Fe$_{7}$NiB$_{4}$ [No. 38] | DFT (r2SCAN) (remark: doubtful: it includes the strain energy of another functional's geometry) | formation energy: -0.23 eV per atom
La5Sn3I [P63/mcm] | DFT (r2SCAN) | formation energy: -1.04 eV per atom